First-principles data

formula  symmetry  system  functional  remark  E_surf [J/m^2]
triclinic intermetallic V13Re2(11-2) surface  P-1  -  r²SCAN  -  2.77
orthorhombic Bi2TiO5 (bismuth titanium oxide)  Cmc21  (110) surface  r²SCAN  -  0.77
rhombohedral TlZn3GaO6 (thallium zinc gallium oxide)  R3m  (11-23) surface  r²SCAN  may be polar  1.19
cotunnite-type CaH2(102) surface  Pnma  -  r²SCAN+rVV10  -  0.70
orthorhombic Zr3ZnN (zirconium zinc nitride)  Cmcm  (130) surface  r²SCAN  -  1.80
tetragonal Ga4HgAs4S(312) surface  I-4  -  r²SCAN+rVV10  -  0.68
trigonal Ac3SnSe2 (actinium tin selenide)  P-3m1  (01-12) surface  r²SCAN+rVV10  -  0.66
tetragonal intermetallic PdCu5Al2(110) surface  P4/mmm  -  r²SCAN  -  1.42